First-principles data

Crystal	Symmetry	Theory	Remark	Result
SiZr2N	No. 71	r²SCAN	-	density of states within about 0.2 eV of the Fermi level 0.495 states/eV per atom; mean Fermi velocity 3.892 10⁵ m/s
MoMnIrGe	F-43m	HSE	doubtful	density of states within about 0.2 eV of the Fermi level 0.295 states/eV per atom; spin polarisation near the Fermi level 89.25 %; largest spin moment on one atom 3.740 μB
Au7Si	Fm-3m	DFT-LDA	-	density of states within about 0.2 eV of the Fermi level 0.282 states/eV per atom
davemaoite (CaSiO3)	No. 221	rMGGAC	doubtful: the run may have ended in a false, metastable or unconverged electronic or spin state	mean electron effective mass 0.39 electron masses